Calculated properties

| compound | symmetry | system | method | remark | result |
|---|---|---|---|---|---|
| reaction in which OH⁻, accompanied by N(CH3)4⁺, splits the Si–N bond of the silicon nitride model fragment Si(NHSiH3)F2-NHSiH3 in an aqueous medium | - | associative reaction path, 1 M etchant as a preformed complex, 3 added explicit waters | r2SCAN-D4/SMD//B3LYP-D4 | this method missed its lab check; in ωB97M-V/SMD it lies below a neighboring minimum, so is no barrier from that side | free energy of the third transition state (Si-N bond breaking with hydrogen transfer) with respect to the isolated reactants at 25 °C -15.4 kJ mol⁻¹ |
| Al(N(CH3)2) adsorbed on Al-terminated D023-ZrAl3(110) | - | - | RPBE//rev-vdW-DF2 | the same calculation in rev-vdW-DF2 missed its lab check | formation energy (reference phases: Al(s), CH4(g), NH3(g), H2(g)) 1.86 eV |
| an O vacancy with added NH near the interface of amorphous HfO2 on amorphous In2O3 | - | 5.4 Å into the amorphous HfO2 from interface 1 | HSE06 | one site in one model; one charge is only metastable; the passivant doesn't stay bonded at the defect; includes a wider rearrangement of the stack; an unsure charge correction; its depth differs with its charge; this method missed its lab check | defect level (+6/+5) above EV of a-In2O3 2.08 eV |
| CHCF(ads) → CCF(ads) + H(ads) on the Ir(100) surface | - | - | r2SCAN+rVV10//rev-vdW-DF2 | not checked against measurements | ΔrE for separately adsorbed species 0.39 eV |
| [TiOCl2(H2O)3](aq) + e⁻ ⇌ [TiCl2(OH)2(H2O)2]⁻(aq) | - | - | PBE0-D3(BJ)/SMD//B3LYP-D4 with 12 explicit outer waters | the method's mean absolute error on like measurements is 0.19 V | standard reduction potential vs. SHE -0.36 V |
| amorphous InGaZnO_x (In/Ga/Zn molar ratio 2/1/3) | - | O atom (of those within 4 Å) whose 1s level changes most at an O vacancy holding one H (charge -1; with two electrons trapped on metals) | LAK on r2SCAN geometries | such values missed their lab check; a learned potential made the glass; most sites may ionize in a larger cell; some sites aren't minima in HSE06; some sites include a lasting rearrangement of the glass; most sites are probably less stable than at charge +1 | unsigned ¹⁷O QCC (C_Q), avg. of 25 sites 3.17 MHz; smallest absolute ¹⁷O quadrupole coupling constant C_Q among 25 sites 1.33 MHz; ¹⁷O C_Q magnitude (max of 25 sites) 5.48 MHz; ¹⁷O C_Q magnitude std. dev. (1σ, 25 sites) 1.16 MHz; mean ¹⁷O abs(C_Q), 3 sites bonded to 1 In, 1 Ga and 2 Zn 2.36 MHz; 5-site mean of the magnitude of C_Q = eQV_zz/h for O-17 bound to 1 In and 2 Zn 4.05 MHz |
| capture of a free electron by vapor-phase SnCl4(NH3) with dissociation to SnCl4⁻ + NH3 | - | - | CCSD(T)//ωB97X-D3(BJ) | not checked against measurements | thermodynamic threshold (T = 0 K) -1.75 eV |
| hydroxylated α-cristobalite SiO2(101) (single silanols, 4.9 OH/nm²) | - | C atom (in C13H17O4Zr; bonded to 3 C and Zr) of the adsorbed product of the step O-Zr(MeCp)2(OMe)* + O3 → O-Zr(MeCp)(OMe)(MeCpO3)* (earlier: Zr(MeCp)2Me(OMe) binds at O-H and loses Me as CH4), θ = 0.61 nm⁻² | PBEsol ΔSCF on r2SCAN+rVV10 geometries | not checked against measurements; the product may have lower forms | core-level C 1s binding-energy shift (relative to C bonded to 3 C and Zr in gaseous Zr(MeCp)2Me(OMe)) 0.86 eV |
| the aqueous conversion of [Hf(C2H3NO2)(OH)4]²⁻ (distorted octahedral, singlet, ligand bound by 1 O on N and 1 carbonyl O) to [Hf(C2H4NO2)(OH)5]²⁻ (octahedral, singlet, ligand bound by 1 O on N, protonated at amide N) | - | balanced by liquid water; ligand, in any protonation state: acetohydroxamate | LC-ωPBE-D3(BJ)/SMD//B3LYP-D4 with no outer waters | not checked against measurements | standard free energy change ΔG° at 25 °C 8.4 kJ mol⁻¹ |
| AlN:Zn,Hf (8.33 and 8.33 cat%, respectively), layered hexagonal structure with the layers fixed flat | - | lattice-matched in plane to wurtzite (0001), biaxially strained by 0%, one SQS supercell (Al40Zn4Hf4N48) | r2SCAN+rVV10 | not checked against measurements | a 3.162 angstrom; unit-cell parameter c 4.525 angstrom |
| ZnO | - | substitutional Cu on the Zn site complexed with substitutional N on the O site (CuZn–NO), charge +3, spin 1/2, about Cs symmetry, nucleus: O with 1 N at 1.25 Å, 1.25 Å from the atom with the most spin | HSE06 | may be spin-contaminated | ¹⁷O hyperfine coupling (Axx + Ayy + Azz)/3 -45.1 MHz; ¹⁷O dipolar hyperfine coupling T (A∥ = a_iso + 2T) 43.8 MHz; ¹⁷O quadrupole coupling constant -7.48 MHz; nuclear quadrupole coupling asymmetry η 0.26; Voronoi spin population of the atom 0.458 electrons; local s-channel spin population (PAW-sphere projection) 0.008 electrons |
| β-Si3N4(0001) with 6.0 NH2 and 6.0 NH per nm² | - | band of the antisymmetric Si-N stretch of N bonded to Hf and two Si (one mode per cell) at the reacting site before the step N-HfCl3* + N2H4 → N-HfCl2(NHNH2)* + HCl (earlier: HfCl4 binds at N-H and loses Cl as HCl), 1.5 nm² cell | PBEsol | not checked against measurements | IR intensity per cell from the dynamic dipole normal to the surface 55 km/mol |
| amorphous ternary oxide containing indium and gallium in a mole ratio of 3 to 1 | - | In atom (bonded to 6 O; 2.56 Å from the defect) at interstitial H (charge -1; as a hydroxyl; nearest metals In at 2.4 Å, Ga at 2.6 Å, In at 2.6 Å, In at 2.7 Å and In at 2.8 Å) | HSE06 on r2SCAN geometries | such values missed their lab check, which had only other elements; a learned potential made the glass; it may ionize in a larger cell; metals trap two of the electrons, and in HSE06 such forms are almost never as stable as charge +1 | ¹¹⁵In NMR quadrupolar coupling parameter C_Q 118 MHz |
| carbon-doped oxide (SiCOH) with one CH3 for every three Si (amorphous Si30C10O55H30 model) | - | reaction Si-CH3 + HBr → Si-Br + CH4 of one molecule with one Si-CH3 bond, one representative site, still adsorbate-free, r(Si–C) = 1.83 Å, first shell of attacked Si: 3 O + 1 C, of leaving C: 3 H + 1 Si, at 110°, 110° and 112° from the C–Si bond | r2SCAN+rVV10 | the glass is a bond-switching model | Bader charge on Si at the site of attack 3.15 e; net atomic charge of the leaving C from Bader analysis -0.78 e |
| near-interface N_O plus H in an a-Al2O3/a-InGa3Zn2O8 stack | - | 0.2 Å from interface 1 on the amorphous InGa3Zn2O8 side | HSE06 | one site in one model; shallow levels aren't counted; the passivant doesn't stay bonded at the defect; includes a wider rearrangement of the stack; a more oxidized form may be more stable; its depth differs with its charge | equilibrium trap charge state with EF at Ev of a-InGa3Zn2O8 6 e; stable defect charge for the Fermi level at the bottom of the conduction band of amorphous InGa3Zn2O8 0.00 e |
| amorphous ternary oxide containing indium and gallium in a mole ratio of 1 to 5 | - | O atom (bonded to 3 Ga at 1.85 to 2.10 Å) (the higher in coupling of 2 such), quenched structure 6, no defects | LAK on r2SCAN geometries | such values missed their lab check; a learned potential made the glass | ¹⁷O quadrupole coupling C_Q (eQV_zz/h) 4.11 MHz |
| θ-Al2O3 | C2/m | substitutional Ga on the Al site complexed with substitutional Hf on the Al site (GaAl–HfAl), q = 0, S = 1/2, 4-fold and 6-fold coordinated Al sites with mean O–Al distances of 1.77 and 1.93 Å, approximate C1 symmetry | DD-PBE0 on HSE06 geometries | this charge is never the stable one | N↑ − N↓ summed over all Al atoms 0.11 electrons; N↑ − N↓ summed over all Ga atoms 0.17 electrons; N↑ − N↓ summed over all Hf atoms 0.33 electrons; N↑ − N↓ summed over all O atoms 0.39 electrons |
| Si | - | Ga on a lattice site complexed with Sn on a lattice site (GaSi–SnSi), overall spin moment 1 μB when the defect charge is 0, 0 μB when it is -1 | HISS | the pair isn't bound at some charges; such values missed their lab check | vertical transition energy for radiative electron capture, initial charge state 0 0.91 eV; vertical optical transition energy for electron ionization at q = -1 1.25 eV; vertical transition energy for radiative hole capture, initial charge state -1 0.17 eV; vertical photoionisation energy for hole release from charge state 0 0.51 eV |
| amorphous In-Ga-Zn oxide (In:Ga:Zn = 3:1:1) | - | O atom (bonded to 2 In and 2 Zn; 3.05 Å from the defect) at interstitial H (charge +1; as a hydroxyl; nearest metals In at 2.4 Å, Zn at 2.5 Å, Zn at 2.6 Å, In at 2.6 Å and In at 2.6 Å) | LAK on r2SCAN geometries | such values missed their lab check; a learned potential made the glass; the sign means little, as η is near 1 | ¹⁷O quadrupole coupling C_Q (eQV_zz/h) 1.94 MHz |
| indium gallium zinc oxide | R3m | potassium at the zinc position | HSE06 | the carriers may be the host's own; a charge may not be stable; the host's gap may be too narrow; not checked against measurements | trap level Et − Ev (+/0) 0.42 eV; trap depth Ec − Et (+/0) 2.64 eV |
| the gas-phase abstraction Nb(CH3O)5 + NH2 → Nb(CH3O)4(HCHO) + NH3 | - | - | PBE0-D3(BJ)//ωB97X-D3(BJ) | the same calculation in ωB97M-V missed its lab check on transition metals' reaction enthalpies | 298 K reaction enthalpy -65.0 kJ mol⁻¹ |
| vitreous WO3 | - | reaction W-O + H2S → W-SH + H-O of one molecule with one W-O bond, in the transition-state structure for one 1.94 Å bond of the attacked WO5 unit, selected for a low-energy TS, the leaving O bridging 2 W at an angle of 105° | r2SCAN+rVV10 | a learned potential made the glass; other bonds change too; its cells are open ones, with large voids; the attacked bond doesn't fully break | Bader charge on W at the site of attack 2.93 e; net atomic charge of the leaving O from Bader analysis -1.14 e; Bader charge on the S atom of the molecule -0.30 e; Bader charge on the transferred H atom 0.46 e |
| Ru | P63/mmc | F–F complex, with each F sitting off-centre in its own Ru vacancy,, 96-site supercell, F pair at 2.60 Å on lattice sites 4.27 Å apart, 3 shared neighbours of the host, 3 Ru neighbours per F | r2SCAN | - | relaxation volume change ΔV_rel on pairing 1.0 Å3; max. displacement of a matrix atom 0.14 angstrom; Bader charge on F -0.68 e; minimum F-Ru distance 2.14 angstrom; offset Δr(F) from the lattice site 0.84 angstrom |
| Hf0.5Zr0.5O2 in the antipolar Pbca structure, dual-substituted on the cation sublattice with 6.25% Ca and 12.5% Ta | - | zero pressure, one Hf13Zr13Ta4Ca2O64 SQS | r2SCAN+rVV10 | not checked against measurements | shortest pseudocubic lattice parameter 5.008 angstrom; intermediate-length cell edge in the pseudocubic setting 5.068 angstrom; pseudocubic long-axis length 5.238 angstrom |
| oxidation of the Ge–Si bond in the SiGe cluster model Ge(SiH3)2(OH)-SiH3 by ClO⁻ in water | - | with 3 extra water molecules treated explicitly, 1 mol L⁻¹ etchant, oxidation via a multistep mechanism | ωB97M-V/SMD//B3LYP-D4 | this method missed its lab check; only the oxidant's O transfer was searched, and its Cl transfer may be much faster; ωB97M-V's barriers for Ge and SiGe are far above those from measured etch rates | gas-phase electronic contribution to the activation free energy at 25 °C -107.5 kJ mol⁻¹; continuum solvation term of the activation Gibbs energy ΔG‡ at 25 °C 71.5 kJ mol⁻¹; zero-point component ΔE_ZPE of the Gibbs activation energy at 25 °C 12.9 kJ mol⁻¹; ΔH‡_thermal (25 °C, excl. ZPE) -4.1 kJ mol⁻¹; entropic barrier −TΔS‡ at 25 °C 65.9 kJ mol⁻¹ |
| ZrO2 in the tetragonal P42/nmc phase with 6.25% strontium and 12.5% tantalum substitution on the cation sublattice | - | zero pressure, one Zr26Ta4Sr2O64 SQS | r2SCAN+rVV10 | the tetragonal cell is distorted, and is tetragonal only on average | cell volume normalized per cation site 34.67 Å3 |
| wurtzite AlN | P63mc | interstitial N, net spin 1 μB at charge 0 and 0 μB at charge -1 | r2SCAN | such values missed their lab check | ΔE_rel at q = 0, initial geometry q = -1 1.16 eV; dimensionless Huang–Rhys coupling constant S for the defect relaxing in charge state 0 from its charge -1 geometry 27; ħω_eff, charge state q = 0, along the 0/-1 configuration coordinate 38 meV; ΔE_rel at q = -1, initial geometry q = 0 1.25 eV; dimensionless Huang–Rhys coupling constant S for the defect relaxing in charge state -1 from its charge 0 geometry 19; ħω_eff, charge state q = -1, along the 0/-1 configuration coordinate 60 meV |
| H at an interstitial site in amorphous In-W-Zn oxide (In:W:Zn = 3:1:2 at. ratio) | - | model 4 (155 atoms/cell), Fermi level at EC, reservoir ½H2 | r2SCAN | a learned potential made the glass; the activation energy is too high, to judge by measurements on In-Ga-Zn oxides | combined formation (lowest) and long-range migration energy, E_f + Eb, in the +1 charge state 0.40 eV |
| monoclinic HfO2 | - | substitutional Al on the Hf site complexed with substitutional W on the Hf site (AlHf–WHf), charge -1, spin 1, about C1 symmetry, nucleus: Hf with 7 O at 2.02 to 2.32 Å, 3.35 Å from the atom with the most spin | PBEsol on HSE06 geometries | hardly checked against measurements for such a metal; the isotropic part lacks core polarization | ¹⁷⁷Hf isotropic hyperfine parameter a_iso 7.45 MHz; ¹⁷⁷Hf anisotropic hyperfine parameter b (A∥ = a + 2b) -0.17 MHz |
| clean (0001) surface of cobalt | - | surface Co atom (bonded to 9 Co, and to Al of the adsorbate; 0.1 Å below the adsorbate-free surface's top heavy atom; one of 2 alike) beside the adsorbed product of the step AlCl3 → AlCl2* + Cl*, θ = 1.19 nm⁻² | PBEsol ΔSCF on r2SCAN+rVV10 geometries | its lab check passed, but had no case like this; the product may have lower forms; about the mean of a spin-split line | cobalt 2p3/2 core-electron binding energy shift (ΔCEBE) from the same level in the substrate -0.10 eV |
| amorphous GeSe2 | - | reaction Se-Se + H2 → Se-H + H-Se of one molecule with one Se-Se bond, at the bond with the lowest transition state found | rev-vdW-DF2 on r2SCAN+rVV10 geometries | barely checked against measurements; a learned potential made the glass; probably about 0.2 eV too low, to judge by coupled cluster on molecules; a higher saddle may lie on the way | Ea (from the molecule's lowest state next to the bond) 0.96 eV |
| Re | P63/mmc | freestanding (0001) thin film (t = 4.02 nm), 18 atomic layers thick, [11-20] transport at 300 K, states projected onto atom-centered spheres | r2SCAN | a lower magnetic state may have been missed | relative surface-state contribution to the ballistic conductance (states with over 75% weight within 5 Å of the surface) 9 % |